Within r2SCAN, an O atom (bonded to 3 Ga; 2.90 Å from the defect) at an O vacancy (charge 0; the missing O was bonded to 1 In and 2 Ga; nearest metals Ga at 1.8 Å, In at 1.8 Å, Ga at 2.8 Å, Ga at 3.3 Å and Zn at 3.3 Å) in amorphous In-Ga-Zn-O (In:Ga:Zn = 1:3:2) (remark: not checked against measurements; a learned potential made the glass; with the core hole its sign may differ) is found to have an initial-state oxygen 1s core-electron binding energy minus its mean value in the film without defects of -0.39 eV and an initial-state O 1s core-level shift (CLS) from the same atom's binding energy in the pristine structure of -0.34 eV.